First-principles data

crystal & space group & method & result \\
\hline
ordered In0.4Ga0.6N & C2 & PET-MAD-S 1.6+D3(BJ) (machine-learned potential) & elastic Debye temperature 503.6 K \\
ordered In0.25Ga0.5Al0.25As & Cm & TPSS & hole mass (harmonic mean over directions) 0.072 m_e \\